First-principles data

[SevenNet-l3i5 (machine-learned potential)] GaAlNP (space group Pmc21), +1.5% biaxial strain in the (001) plane: E(ε) − E(0) = 2.899 meV per atom, average in-plane normal stress (+ tensile, − compressive) = 1.976 GPa
[LDA] Al4TeSeS2 (space group P3m1), +1.5% biaxial strain in the (0001) plane: E(ε) − E(0) = 3.524 meV per atom, average in-plane normal stress (+ tensile, − compressive) = 1.664 GPa
[PET-OMAD-S (machine-learned potential)] AlTaO4 (space group C2/m), -3.6% biaxial strain in the (001) plane: E(ε) − E(0) = 40.42 meV per atom, average in-plane normal stress (+ tensile, − compressive) = -15.89 GPa
[PBEsol] alpha-quartz SiO2 (space group P3221), +0.5% biaxial strain in the (0001) plane: E(ε) − E(0) = 0.096 meV per atom, average in-plane normal stress (+ tensile, − compressive) = 0.367 GPa